DFT results

crystal & space group & system & method & remark & density of states within about 0.4 eV of the Fermi energy [states/eV per atom] \\
\hline
Ca-Pt-Al compound CaPtAl$_2$ & R3m, No. 160 & hafnium replacing calcium (HfCa), site fraction 1/8 & DFT (r2SCAN) & - & 0.390 \\
Ag-Cu-Sn compound Ag$_9$Cu$_3$Sn$_4$ & Pm, No. 6 & - & WC & doubtful & 0.287 \\
Mg-La-Co-Al compound MgLaCoAl$_2$ & P4/mmm, No. 123 & - & DFT (PBEsol) & doubtful: the average over energy may be far from the value at the Fermi level itself, and can even change the other way & 0.422 \\
Zr-Cd-Pb compound Zr$_5$CdPb$_3$ & P6$_3$/mcm, No. 193 & - & DFT (r2SCAN) & - & 0.721 \\
Sc-Au-Ga compound Sc$_3$Au$_2$Ga$_4$ & C2/m, No. 12 & zinc replacing gallium (ZnGa) (next to 1 Au and 2 Ga), site fraction 1/16 & BEEF-vdW & - & 0.520 \\
Cu3Au-type Pt$_3$Sn & - & gold replacing platinum (AuPt), dopant: Au, 16.7% & vdW-DF3-opt2 & - & 0.474 \\
Si5C & P-4m2 & S substituting for C, 1 in 8 & DFT (LDA) & - & 0.133 \\
HfZr$_2$Rh$_2$NiAl$_3$ & Cm, No. 8 & neutral rhodium vacancy (VRh), periodic cell with 27 atoms & DFT (r2SCAN) & - & 0.555 \\
niobium palladium germanide (NbPdGe) & P-62m, No. 189 & neutral antisite niobium on the germanium sublattice (NbGe) (next to 3 Nb and 6 Pd), periodic cell with 27 atoms & DFT (r2SCAN) & doubtful: the average over energy may be far from the value at the Fermi level itself, and can even change the other way & 0.696 \\
Mg-La-Au-Ga compound MgLa$_2$Au$_3$Ga$_4$ & P-4m2, No. 115 & neutral gallium vacancy (VGa) (site 3 of 3), periodic cell with 30 atoms & BEEF-vdW & - & 0.560 \\
Ca-Cu-Zn compound CaCu$_2$Zn$_3$ & P6/mmm, No. 191 & - & HSEsol & - & 0.366 \\
nickel germanide (Ni$_2$Ge) & P6$_3$/mmc, No. 194 & arsenic replacing germanium (AsGe), site fraction 1/12 & DFT (r2SCAN) & - & 0.558 \\